{"compound": "orthorhombic Co4 Cu1 Ge5 Nb3 Ti2", "space_group": "Pnma", "method": "r2SCAN meta-GGA", "crystal density [g/cm3]": 8.20, "E_hull (compound itself excluded from the hull) [meV atom⁻¹]": 62, "energy of cohesion [eV atom⁻¹]": 5.18, "electronic density of states at the Fermi level N(EF) [per eV per atom]": 0.39}
{"compound": "rhombohedral Li2 N4 Nb3", "space_group": "R-3m", "method": "r2SCAN meta-GGA", "crystal density [g/cm3]": 6.47, "E_hull (compound itself excluded from the hull) [meV atom⁻¹]": 149, "energy of cohesion [eV atom⁻¹]": 5.68, "electronic density of states at the Fermi level N(EF) [per eV per atom]": 0.36}
{"compound": "rhombohedral As6 Sn5", "space_group": "R-3m", "method": "r2SCAN meta-GGA", "crystal density [g/cm3]": 6.51, "E_hull (compound itself excluded from the hull) [meV atom⁻¹]": 55, "energy of cohesion [eV atom⁻¹]": 3.06, "electronic density of states at the Fermi level N(EF) [per eV per atom]": 0.39}
{"compound": "orthorhombic Al1 Au1 Te2", "space_group": "Ibam", "method": "r²SCAN+rVV10", "crystal density [g/cm3]": 6.80, "E_hull (compound itself excluded from the hull) [meV atom⁻¹]": 7, "energy of cohesion [eV atom⁻¹]": 3.48}
{"compound": "rhombohedral Ge3 Mg1 Te4", "space_group": "R3m", "method": "r²SCAN+rVV10", "crystal density [g/cm3]": 5.85, "E_hull (compound itself excluded from the hull) [meV atom⁻¹]": 33, "energy of cohesion [eV atom⁻¹]": 3.28}
{"compound": "tetragonal N2 Sc1 Zr1", "space_group": "P4/mmm", "method": "r2SCAN meta-GGA", "crystal density [g/cm3]": 5.83, "E_hull (compound itself excluded from the hull) [meV atom⁻¹]": -7, "energy of cohesion [eV atom⁻¹]": 6.93, "electronic density of states at the Fermi level N(EF) [per eV per atom]": 0.21}
{"compound": "hexagonal As1 Ge1", "space_group": "P63/mmc", "measured": "As1 Ge1 (tetragonal high-pressure phase (distorted NaCl), quenched, I4mm): density = 6.1 g/cm³ (X-ray density)", "method": "HSE06+D3", "crystal density [g/cm3]": 5.34, "E_hull (compound itself excluded from the hull) [meV atom⁻¹]": 38}
{"compound": "rhombohedral B1 C3 P1 Si3", "space_group": "R3m", "method": "r²SCAN+rVV10", "crystal density [g/cm3]": 3.16, "E_hull (compound itself excluded from the hull) [meV atom⁻¹]": 77, "energy of cohesion [eV atom⁻¹]": 6.22}
{"compound": "orthorhombic Ru1 Si3 Y1", "space_group": "Cmmm", "method": "r2SCAN meta-GGA", "crystal density [g/cm3]": 5.08, "energy of cohesion [eV atom⁻¹]": 5.50, "electronic density of states at the Fermi level N(EF) [per eV per atom]": 0.513}
{"compound": "orthorhombic Cd1 Sb2 Sr2", "space_group": "Cmc21", "method": "r²SCAN+rVV10", "crystal density [g/cm3]": 5.28, "E_hull (compound itself excluded from the hull) [meV atom⁻¹]": -22, "energy of cohesion [eV atom⁻¹]": 3.19}
{"compound": "cubic C3 N1 Sc3 Zr1", "space_group": "Pm-3m", "method": "r2SCAN meta-GGA", "crystal density [g/cm3]": 4.57, "energy of cohesion [eV atom⁻¹]": 6.58, "electronic density of states at the Fermi level N(EF) [per eV per atom]": 0.52}
{"compound": "orthorhombic Al1 B4 Dy1", "space_group": "Pbam", "method": "r2SCAN meta-GGA", "crystal density [g/cm3]": 6.34, "E_hull (compound itself excluded from the hull) [meV atom⁻¹]": 8, "electronic density of states at the Fermi level N(EF) [per eV per atom]": 0.12}
{"compound": "TiOF", "space_group": "Pmn21", "measured": "TiOF (rutile, P42/mnm): density = 4.22 g/cm³ (X-ray density, X-ray cell)", "method": "r2SCAN meta-GGA", "crystal density [g/cm3]": 3.96, "E_hull (compound itself excluded from the hull) [meV atom⁻¹]": 32, "energy of cohesion [eV atom⁻¹]": 6.14}
{"compound": "rhombohedral B2 Mo1 Ni1 O6", "space_group": "R-3", "method": "r²SCAN+U", "crystal density [g/cm3]": 4.85, "E_hull (compound itself excluded from the hull) [meV atom⁻¹]": -12}
{"compound": "rhombohedral Mg3 Sb2", "space_group": "R-3c", "measured": "Mg3 Sb2 (P-3m1): density = 4.088 g/cm³ (298 K)", "method": "r²SCAN+rVV10", "crystal density [g/cm3]": 3.87, "energy of cohesion [eV atom⁻¹]": 2.65}
{"compound": "tetragonal Al3 Pd4 Zn1", "space_group": "P4/mmm", "method": "r2SCAN meta-GGA", "crystal density [g/cm3]": 8.40, "E_hull (compound itself excluded from the hull) [meV atom⁻¹]": 19, "energy of cohesion [eV atom⁻¹]": 4.41, "electronic density of states at the Fermi level N(EF) [per eV per atom]": 0.32}
{"compound": "Sc3Re2GeB2", "space_group": "I4cm", "method": "r2SCAN meta-GGA", "crystal density [g/cm3]": 8.79, "E_hull (compound itself excluded from the hull) [meV atom⁻¹]": 306, "energy of cohesion [eV atom⁻¹]": 5.85, "electronic density of states at the Fermi level N(EF) [per eV per atom]": 0.56}
{"compound": "rhombohedral As2 Ca1 Ge2", "space_group": "R-3m", "method": "r2SCAN meta-GGA", "crystal density [g/cm3]": 4.94, "energy of cohesion [eV atom⁻¹]": 3.59, "electronic density of states at the Fermi level N(EF) [per eV per atom]": 0.034}
{"compound": "monoclinic Ge1 Sb1 Sc1 Te4", "space_group": "P21/m", "method": "r2SCAN meta-GGA", "crystal density [g/cm3]": 5.60, "E_hull (compound itself excluded from the hull) [meV atom⁻¹]": 20, "energy of cohesion [eV atom⁻¹]": 3.35}
{"compound": "hexagonal S1 Sc2 Se1", "space_group": "P63/mmc", "method": "DFT (PBEsol)", "crystal density [g/cm3]": 4.57, "E_hull (compound itself excluded from the hull) [meV atom⁻¹]": -37, "electronic density of states at the Fermi level N(EF) [per eV per atom]": 0.33}
{"compound": "Ba6PtTi2O11", "space_group": "Immm", "method": "r²SCAN+rVV10", "crystal density [g/cm3]": 6.79, "E_hull (compound itself excluded from the hull) [meV atom⁻¹]": -22, "energy of cohesion [eV atom⁻¹]": 6.06}
{"compound": "monoclinic Ag1 Li5 O8 P2", "space_group": "Pm", "method": "r2SCAN meta-GGA", "crystal density [g/cm3]": 3.32, "E_hull (compound itself excluded from the hull) [meV atom⁻¹]": 24, "energy of cohesion [eV atom⁻¹]": 4.85}
{"compound": "monoclinic As1 Bi2 S2", "space_group": "C2/m", "method": "rev-vdW-DF2", "crystal density [g/cm3]": 7.16, "E_hull (compound itself excluded from the hull) [meV atom⁻¹]": 22}
{"compound": "galena (PbS)", "space_group": "Fm-3m", "measured": "density = 7.6 g/cm³ (cubic, 298 K), cohesive energy = 574.2 kJ/mol (298.15 K, atomisation enthalpy at 298 K)", "method": "r2SCAN meta-GGA", "crystal density [g/cm3]": 7.45, "E_hull (compound itself excluded from the hull) [meV atom⁻¹]": -367, "energy of cohesion [eV atom⁻¹]": 3.55}
{"compound": "orthorhombic Cu3 In1 O7 Pb2", "space_group": "Pmmm", "method": "r2SCAN meta-GGA", "crystal density [g/cm3]": 8.52, "E_hull (compound itself excluded from the hull) [meV atom⁻¹]": 149, "energy of cohesion [eV atom⁻¹]": 4.02, "electronic density of states at the Fermi level N(EF) [per eV per atom]": 0.20}
{"compound": "LuTaB4", "space_group": "P6/mmm", "method": "r2SCAN meta-GGA", "crystal density [g/cm3]": 11.13, "E_hull (compound itself excluded from the hull) [meV atom⁻¹]": -38, "energy of cohesion [eV atom⁻¹]": 7.00, "electronic density of states at the Fermi level N(EF) [per eV per atom]": 0.15}
{"compound": "tetragonal Mg4 Nb1 Rh5", "space_group": "P4/m", "method": "r2SCAN meta-GGA", "crystal density [g/cm3]": 7.78, "E_hull (compound itself excluded from the hull) [meV atom⁻¹]": 3, "energy of cohesion [eV atom⁻¹]": 4.64, "electronic density of states at the Fermi level N(EF) [per eV per atom]": 0.36}
{"compound": "hexagonal P5 Sc4 Zr1", "space_group": "P63/mmc", "method": "DFT (PBEsol)", "crystal density [g/cm3]": 3.92, "E_hull (compound itself excluded from the hull) [meV atom⁻¹]": 32, "electronic density of states at the Fermi level N(EF) [per eV per atom]": 0.31}
{"compound": "monoclinic Fe1 K1 Mn2 O6", "space_group": "C2/m", "method": "r²SCAN+U", "crystal density [g/cm3]": 3.56, "E_hull (compound itself excluded from the hull) [meV atom⁻¹]": 5}
{"compound": "Ta8MoGa2Sn", "space_group": "C2/c", "method": "r2SCAN meta-GGA", "crystal density [g/cm3]": 14.28, "E_hull (compound itself excluded from the hull) [meV atom⁻¹]": 89, "energy of cohesion [eV atom⁻¹]": 6.65, "electronic density of states at the Fermi level N(EF) [per eV per atom]": 0.94}
{"compound": "orthorhombic Bi2 Sb1", "space_group": "Imma", "measured": "Bi2 Sb1 (R-3m): density = 8.886 g/cm³ (287.15 K, specific gravity of Bi-Sb alloy)", "method": "r²SCAN+rVV10", "crystal density [g/cm3]": 8.76, "E_hull (compound itself excluded from the hull) [meV atom⁻¹]": 22, "energy of cohesion [eV atom⁻¹]": 2.59, "electronic density of states at the Fermi level N(EF) [per eV per atom]": 0.10}
{"compound": "orthorhombic Ga1 O3 Sc1", "space_group": "Pbcn", "method": "r2SCAN meta-GGA", "crystal density [g/cm3]": 4.69, "energy of cohesion [eV atom⁻¹]": 6.01}